DFT-LDA run on LaYO3 (space group No. 11) finished: separation of the closest pair of atoms = 2.201 Å
r2SCAN meta-GGA run on SiGe2N4 (space group P21/m) finished: separation of the closest pair of atoms = 1.726 Å
GGA-PBE run on NaBiO2 (space group No. 11) finished: separation of the closest pair of atoms = 2.153 Å
GGA-PBE run on PtCu5 (space group C2/m) finished: separation of the closest pair of atoms = 2.592 Å